{"compound": "TaN", "space_group": "P-62m, no. 189", "system": "V_Ta–Ar complex, the lowest of the inequivalent Ta sites, Ar next to 3 N and 1 Ta", "method": "r2SCAN+rVV10 on rescaled r2SCAN geometries", "remark": "not checked against measurements; the small cell strains the interstitial, raising its energy; includes the vacancy's move to another kind of site", "binding energy of interstitial Ar to the vacancy (positive if they attract, without zero-point energy) [eV]": 7.35, "binding energy of interstitial Ar to the vacancy (positive if they attract, with zero-point energy from r2SCAN) [eV]": 7.38}
{"compound": "Ti₂AlC", "space_group": "P6₃/mmc, no. 194", "system": "V_Al–Ar complex, Ar next to 6 Ti and 6 Al", "method": "PBEsol on rescaled r2SCAN geometries", "remark": "not checked against measurements", "binding energy of interstitial Ar to the vacancy (positive if they attract, without zero-point energy) [eV]": 3.68, "binding energy of interstitial Ar to the vacancy (positive if they attract, with zero-point energy from r2SCAN) [eV]": 3.69}
{"compound": "TiC", "space_group": "Fm-3m", "system": "Ar trapped at a vacancy of C, Ar next to 6 Ti and 12 C", "method": "r2SCAN+rVV10 on rescaled r2SCAN geometries", "remark": "not checked against measurements; the lowest interstitial has a host atom off its site, which may take a high barrier to reach", "binding energy of interstitial Ar to the vacancy (positive if they attract, without zero-point energy) [eV]": 4.16, "binding energy of interstitial Ar to the vacancy (positive if they attract, with zero-point energy from r2SCAN) [eV]": 4.16}
{"compound": "AuAl₂", "space_group": "Fm-3m, no. 225", "system": "V_Au–Ar complex, Ar next to 8 Al", "method": "r²SCAN", "remark": "not checked against measurements", "binding energy of interstitial Ar to the vacancy (positive if they attract, without zero-point energy) [eV]": 2.52, "binding energy of interstitial Ar to the vacancy (positive if they attract, with zero-point energy) [eV]": 2.53}